formula & symmetry & case & theory & reflectance at 589 nm [%] & RI at 589 nm & imaginary part of the refractive index at 589 nm & RI at 193 nm & imaginary part of the refractive index at 193 nm \\
\hline
orthorhombic Rb$_{2}$LiAgBr$_{2}$Cl$_{2}$ & No. 25 & - & r2SCAN meta-GGA & 7.857 & 1.779 & 0.000 & 2.163 & 0.344 \\
monoclinic HfTa$_{2}$Pt$_{2}$S$_{10}$ & No. 12 & at 4.5 GPa & r2SCAN meta-GGA & 39.48 & 3.389 & 1.771 & 2.103 & 1.681 \\